First-principles data

Formula, Symmetry, System, Method, Result
CaZr2Zn6, P6/mmm, "neutral Zr vacancy, 27-atom cell", r2SCAN, density of electronic states g(E) within roughly 0.4 eV on either side of the Fermi level 0.652 states/eV per atom
Mg₂Zn₂S₃Te, "Cm, no. 8", -, r2SCAN+rVV10, E_form -1.1 eV per atom